First-principles data

| Compound | System | Functional | Remark | Result |
|---|---|---|---|---|
| pre-reaction complex of the gas-phase protolysis Ta(CH3)3Cl2 + CH3SH → Ta(CH3S)(CH3)2Cl2 + CH4 | 2S+1 = 1 | ωB97X-D3(BJ) | - | Ta-C distance (bond that the reaction breaks) 2.18 Å; Ta-C Mayer bond order (bond that the reaction breaks) 1.06; H-S distance (bond that the reaction breaks) 1.34 Å; H-S Mayer bond order (bond that the reaction breaks) 0.95; Ta-S distance (bond that the reaction forms) 2.79 Å; Ta-S Mayer bond order (bond that the reaction forms) 0.39 |
| H_i defect in amorphous In-Sc oxide, cation ratio In:Sc = 5:1 | EF at the CBM, referenced to ½H2 | HISS | a learned potential made the glass; not checked against measurements | standard deviation over sites of the formation energy (charge +1) 0.11 eV; standard deviation over sites of the formation energy (charge -1, counting only the hydride at -1) 0.38 eV |